Calculated properties

With TPSS, we obtain for Cd3MgO4 (P-43m, No. 215) (uniaxial [110] strain of +1.5%) a theoretical Eg of 0.5 eV.